Experiment gives Nb2O5 (phase not stated) an electron affinity of 4.25 eV (from conduction band minimum versus vacuum).
Task: estimate the HSE06@PBE result for the (010) surface of Nb2O5 (Pmmn) (6.4 Å film).
Answer: CBM depth below vacuum 3.2 eV